Simulation summary

RPBE run on Cu-for-Ni substitution at the Σ11 (113)[1-10] symmetric tilt grain boundary in cubic fluorite-type NiSi2, 1 solute atom per 0.72 nm² (remark: not checked against measurements) finished: impurity segregation energy at the most favourable site with respect to a substitutional lattice site in bulk NiSi2 (negative = exothermic) = -0.42 eV